Calculated properties

formula, symmetry, system, method, "distance from the C atom to its nearest neighbour, Se (charge +2) [Å]", displacement of the C atom from the lattice site (charge +2) [Å], "distance from the C atom to its nearest neighbour, Se (charge +1) [Å]", displacement of the C atom from the lattice site (charge +1) [Å], "distance from the C atom to its nearest neighbour, Se (charge 0) [Å]", displacement of the C atom from the lattice site (charge 0) [Å]
Zn7MgSe8, F-43m, "C_{Mg} center, an ordered alloy", DFT-r2SCAN, 2.05, 0.00, 1.98, 0.48, 2.23, 0.01